DFT results

Mg₂CoSn(112̄0) surface (space group P6₃/mmc), 8.8 Å film by DFT-PBEsol -> density of states within about 0.2 eV of the Fermi energy 0.826 states/eV per atom
CrZn4, (110) film, about 13 Å thick ({210} on the underlying cubic axes), with Cd for the outermost Zn by DFT-r2SCAN -> density of states within about 0.2 eV of the Fermi energy 0.340 states/eV per atom, spin polarization P close to the Fermi level 2.06 %
MoNi₃(001) surface (space group Pmmn), 8.8 Å film by AM05 -> density of states within about 0.2 eV of the Fermi energy 0.823 states/eV per atom
ScAuAg(100) surface (space group P4/nmm), 7.0 Å film by DFT-r2SCAN -> density of states within about 0.2 eV of the Fermi energy 0.553 states/eV per atom
TiMo₂Al₂, thin (100)-oriented layer, about 10 Å thick (on the ordered crystal's own axes), with Pt for the outermost Al by rVV10 -> density of states within about 0.2 eV of the Fermi energy 0.989 states/eV per atom
Mg₃Pd(112̄0) surface (space group P6₃/mmc), 4.6 Å film by SCAN+rVV10 (remark: doubtful) -> density of states within about 0.2 eV of the Fermi energy 0.426 states/eV per atom
PtVMoSe₆ (space group Cm), 2D sheet, 1 layer by rMS-RPBEl -> density of states within about 0.2 eV of the Fermi energy 0.403 states/eV per atom
Pd2AuCu2, (001) film, about 9 Å thick ({110} on the underlying tetragonal axes), with Pt for the outermost Pd by DFT-HSE06 -> density of states within about 0.2 eV of the Fermi energy 0.280 states/eV per atom
Sc₄ZrRu₅(110) surface (space group P4/mmm), 4.5 Å film by DFT (LDA) -> density of states within about 0.2 eV of the Fermi energy 1.014 states/eV per atom
ScPdSi, (11-20) film, about 11 Å thick (on the ordered crystal's own axes), with Au for the outermost Pd by vdW-DF3-opt1 -> density of states within about 0.2 eV of the Fermi energy 0.647 states/eV per atom
Mg₃AuZn₂(110) surface (space group P4/mmm), 9.3 Å film by DFT-PBEsol (remark: doubtful) -> density of states within about 0.2 eV of the Fermi energy 0.360 states/eV per atom
HoCoGe₂ (space group Cmcm) by DFT-PBEsol -> density of states within about 0.2 eV of the Fermi energy 1.480 states/eV per atom, spin polarization P close to the Fermi level -65.95 %, maximum local spin moment 3.623 Bohr magnetons